According to HSE, Au at an interstitial site in wurtzite aluminum nitride (in the q = +1 charge state) (remark: rough, as an atom is too loosely held to be harmonic) has a bond-stretching force constant k between Au and its nearest N neighbor of 22.5 eV/Å², a k_stretch(Au–N) for the 2nd closest N atom to Au of 13.1 eV/Å², a bond-stretching force constant k between Au and its nearest Al neighbor of 14.6 eV/Å² and a k_stretch(Au–Al) for the 2nd closest Al atom to Au of 9.5 eV/Å².